Crystal  Symmetry  Theory  Bulk modulus under hydrostatic pressure [GPa]
AlBO3  C2/c  r²SCAN, under hydrostatic pressure  263
GaZn2MgN3  R3m  r²SCAN, under hydrostatic pressure  151
NdNiO2  P4/mmm  r²SCAN, under hydrostatic pressure  165
BiPt2KFr3Sb3  Pm  r²SCAN+rVV10, under hydrostatic pressure  16